Simulation summary

Ir3RhIn4 (Im-3m)
functional: PBEsol
remark: doubtful: the cell and its end members may not have kept one structure
energy of mixing from RhIn and IrIn in the Pm-3m structure: -3.049 meV/atom